Calculated properties

At the DFT (PBE) level, In₂AlP₂As (I4̄m2) shows a lowest zone-centre optic mode frequency (negative when imaginary) of 54.71 1/cm.